First-principles data

Calculations on Re segregated at the Σ9 (221)[1-10] symmetric tilt grain boundary in bcc Mo (solute concentration at the boundary of 1 atom/0.89 nm²) with PBEsol (remark: only its sign in r2SCAN was checked against measurements) yield a ΔW_sep per solute atom (Rice-Wang), solute at the most stable site of either fracture surface, negative for embrittlement of 0.31 eV.

Calculations on Mg at the fcc Cu Σ7 (321)[-111] symmetric tilt GB (solute concentration at the boundary of 1 atom/0.96 nm²) with r2SCAN (remark: only its sign was checked against measurements) yield a solute-induced change in the work of separation per solute atom in the Rice-Wang model, solute staying where cleavage leaves it (negative = embrittling) of -0.03 eV and a ΔW_sep (solute at its as-cleaved surface site) of -0.01 J m-2.